Calculated properties

crystal, symmetry, method, remark, result
Ca3Ni4Al4, I-43m, DFT-r2SCAN, -, L* (CIELAB colour) 74; a* (CIELAB colour) 3; b* value 1; C* value in CIELAB color space 3
Li₃SmAs₂ (lithium samarium arsenide), No. 164, r2SCAN shifted to the HSE06 gap, 4f levels left out, calculated E_onset − Eg 0.94 eV; lowest photon energy with direct absorption coefficient α_dir ≥ 10 μm⁻¹ 1.69 eV; absorption coefficient at 589 nm from direct transitions 25 per μm; ideal PCE at 0.5 μm absorber thickness (direct transitions only) 6.7 %
cubic pyrochlore scandium pyrogermanate, -, DFT-r2SCAN, -, mean Bader atomic volume of scandium 8.6 Å³; mean Bader atomic volume of germanium 5.9 Å³; mean Bader atomic volume of oxygen 11.7 Å³
BaCdBe₂Cl₈ (barium cadmium beryllium chloride), No. 148, DFT-r2SCAN, -, electron DOS mass mde 3.5 m0; effective density of states for electrons at T = 300 K 1.6e+20 cm^-3; energy distance from the lowest conduction band to the next 1.45 eV; effective mass of holes 6.8 m0; hole DOS effective mass 14 m0; valence-band effective DOS at 300 K 1.3e+21 cm^-3
CsRbTiS₃ (cesium rubidium titanium sulfide), No. 12, r2SCAN+rVV10, -, band gap pressure coefficient -27.0 meV/GPa; calculated change in band gap per unit volumetric strain 0.52 eV; calculated hydrostatic deformation potential of the lowest direct gap (dE/d ln V) 0.40 eV; K 19.4 GPa
Na3TbDy2O6, C2/m, DFT-r2SCAN, -, energy separation between the two highest valence bands 0.00 eV
Ag₂CuS₄Te, No. 82, DFT-r2SCAN, -, L* (CIELAB colour) 69; a* (CIELAB colour) 2; b* value 9; C* value in CIELAB color space 9
C₁₆H₁₁FO₄, No. 2, r2SCAN+rVV10, -, electron effective mass at 8° from the normal to the bc plane 1.2 m0; electron effective mass at 8° from the b axis 10 m0; electron m* at 2° relative to the a–b plane normal 48 m0
CaHfBr₆ (calcium hafnium bromide), No. 162, DFT-HSE06, -, calculated band gap 3.75 eV
LuO₇Rb₃Si₂, No. 194, DFT-HSE06, -, calculated band gap 5.38 eV
CsPS₄Sn, No. 62, DFT-HSE06, -, calculated band gap 2.57 eV
Ir₂Zn₃Al₈ intermetallic, No. 65, DFT-r2SCAN, -, volume-normalised absorption cross-section of a small spherical particle in water over 400–700 nm 15 μm²/μm³; volume-normalised absorption cross-section of a small spherical particle in water over 700–1350 nm 6.1 μm²/μm³
ordered FrI₀.₈Cl₀.₂, No. 71, r2SCAN+rVV10, -, mean Bader atomic volume of francium 47.4 Å³; mean Bader atomic volume of iodine 62.9 Å³; mean Bader atomic volume of chlorine 43.1 Å³
BBa₃Br₃O₃, No. 2, r2SCAN+rVV10, -, Br 4p orbital occupancy per atom 5.8; band center ε_4p − E_VBM of occupied Br states -1.53 eV
BaRhGe (barium rhodium germanide), No. 14, DFT-r2SCAN, -, Ba 5d partial density of states at the Fermi level per eV per Ba atom 0.22; Rh 4d partial density of states at the Fermi level per eV per Rh atom 0.32; Ge 4s partial density of states at the Fermi level per eV per Ge atom 0.017; Ge 4p partial density of states at the Fermi level per eV per Ge atom 0.35
Cs₃Ho₃PuS₈ (cesium holmium plutonium sulfide), No. 166, r2SCAN+rVV10, -, "magnitude of the Pu spin magnetic moment with spin-orbit coupling, excluding 4f moments 3.85 μB; total spin moment without the 4f contribution (with SOC) 3.85 μB per formula unit"
Tl2AgVBr6, P-1, r2SCAN+U+rVV10, -, energy above the convex hull 17 meV per atom; ρ 6.02 g cm⁻³; formation energy E_f calculated with spin–orbit coupling (SOC) -0.840 eV atom⁻¹
GaF3, Im-3, DFT-r2SCAN, -, first-neighbor distance r(Ga–F) 1.89 angstrom
Ca4Au10In3, Cmce, DFT-r2SCAN, "metallic, and in good metals electrons carry most of the heat", "Pugh's ductility index (B/G) 2.91; longitudinal wave velocity 3.23 km/s; shear sound velocity 1.57 km/s; average sound velocity 1.76 km/s; θ_Debye 190 K; κph,min 0.47 W/m-K"
ScMnRuSi₂ (scandium manganese ruthenium silicide), No. 119, DFT-r2SCAN, -, net magnetic moment μ 0.57 Bohr magnetons per atom
Y6Te3Se2S, C2/m, r2SCAN+rVV10, -, maximum ρλ over the transport axes 110 ×10⁻¹⁶ Ω m²
GePd₆Si₂, No. 189, DFT-r2SCAN, -, mean interband ε″ (800–2500 nm) 18
MgZnGa intermetallic, No. 38, DFT-r2SCAN, -, L* (CIELAB colour) 86; a* (CIELAB colour) -1; b* value -5; C* value in CIELAB color space 5
K₃ErCl₆ (potassium erbium chloride), No. 14, r2SCAN+rVV10, -, 44 component of the elastic stiffness tensor in Voigt notation 8.9 GPa; 55 component of the elastic stiffness tensor in Voigt notation 7.6 GPa; 66 component of the elastic stiffness tensor in Voigt notation 10.6 GPa; 15 component of the elastic stiffness tensor in Voigt notation 0.0 GPa; 25 component of the elastic stiffness tensor in Voigt notation 0.7 GPa; 35 component of the elastic stiffness tensor in Voigt notation 0.3 GPa